Crystal; Space group; Method; Remark; Mixing energy relative to Sr2CuO3 and Sr2CuS3 in the Immm structure [meV/atom]
Sr2CuS2O; Immm; vdW-DF-C09; doubtful: the cell and its end members may not have kept one structure; 50.88
Sr2CuSO2; Immm; PBEsol; doubtful: the cell and its end members may not have kept one structure; 219.8